r2SCAN gives InTe (space group Fm-3m) a shear modulus of 14 GPa and a Young's modulus of 39 GPa.
r2SCAN+rVV10 gives orthorhombic ZnAlAsSe (space group Pmn2_1) a shear modulus of 37 GPa and a Young's modulus of 94 GPa.